{"formula": "As1 Ga3 Sb2", "sg": "No. 156", "case": "neutral missing Sb atom (site 1 of 2), supercell of 24 atoms", "xc": "DFT (LDA)", "remark": "doubtful", "density of states within about 0.4 eV of the Fermi energy [states/eV per atom]": 0.163}
{"formula": "As3 Ni4 Se5", "sg": "No. 146", "case": "Pd dopant on a Ni site (next to 3 As and 3 Se), substituted fraction x = 1/8", "xc": "DFT-PBEsol", "density of states within about 0.4 eV of the Fermi energy [states/eV per atom]": 0.525}
{"formula": "HfWN2", "sg": "P-6m2", "case": "neutral C interstitial, 36-atom cell", "xc": "DFT-PBE", "density of states within about 0.4 eV of the Fermi energy [states/eV per atom]": 0.218}
{"formula": "C3 Hf2 N3 Ti4", "sg": "No. 5", "case": "neutral missing Ti atom (site 1 of 2), supercell of 36 atoms", "xc": "DFT-PBE", "density of states within about 0.4 eV of the Fermi energy [states/eV per atom]": 0.235}
{"formula": "Mo1 Re3 S4 Te4", "sg": "No. 160", "case": "neutral missing S atom (next to 3 Re), supercell of 24 atoms", "xc": "DFT-r2SCAN", "density of states within about 0.4 eV of the Fermi energy [states/eV per atom]": 0.369}
{"formula": "hafnium zirconium niobium nitride (Hf₂Zr₃NbN₆)", "sg": "No. 10", "case": "neutral interstitial O, supercell of 24 atoms", "xc": "DFT-PBE", "density of states within about 0.4 eV of the Fermi energy [states/eV per atom]": 0.278}
{"formula": "La3Te2S", "sg": "I4/mmm", "xc": "DFT-r2SCAN", "density of states within about 0.4 eV of the Fermi energy [states/eV per atom]": 0.559, "G_Hill [GPa]": 29.41, "Hill Young's modulus EH [GPa]": 75.94, "elastic stiffness constant C11 [GPa]": 98.95, "elastic stiffness constant C12 [GPa]": 61.90, "elastic stiffness constant C13 [GPa]": 27.66}
{"formula": "hafnium zirconium nitride (HfZrN₂)", "sg": "No. 187", "xc": "DFT-PBEsol", "density of states within about 0.4 eV of the Fermi energy [states/eV per atom]": 0.247, "G_Hill [GPa]": 166.3, "Hill Young's modulus EH [GPa]": 415.2, "elastic stiffness constant C11 [GPa]": 529.5, "elastic stiffness constant C12 [GPa]": 152.8, "elastic stiffness constant C13 [GPa]": 136.8}